Formula  Symmetry  Theory  Magnetic moment [μB/atom]
half-Heusler TiPdSn  -  DFT-r2SCAN  0.00
Ti₂V₂O₇  P1̄, No. 2  r²SCAN+U  0.00